formula	symmetry	case	theory	mean outward shift of the defect site's first shell of neighbours [Å]	largest shift of a host atom [Å]
InGaAlN3	P3m1	neutral indium vacancy (site 2 of 2), 36-atom cell	GGA-PBE	0.066	0.183
MoReS2Te2	Imm2	neutral tellurium vacancy (next to 1 Mo and 2 Re), 24-atom cell	r²SCAN	0.063	0.112
PtPdSe2S2	P-1	neutral sulfur vacancy (next to 2 Pt and 1 S), 24-atom cell	rev-vdW-DF2	0.029	0.541
Mg3HgS3Se	Pm	neutral Se vacancy, 32-atom cell	GGA-PBEsol	-0.149	0.998
Ge3Si3N8	P-6	neutral N vacancy (next to 1 Ge and 2 Si), 28-atom cell	GGA-PBE	-0.090	0.301
stannite Cu2ZnGeS4	I-42m	neutral germanium vacancy, 32-atom cell	r²SCAN	-0.083	0.175
ordered InAs0.8Sb0.2	I-4	neutral antisite antimony on the arsenic sublattice, 30-atom cell	GGA-PBE	0.135	0.139
willemite-II Si3N4	I-43d	neutral silicon vacancy, 28-atom cell	GGA-PBE	0.136	0.163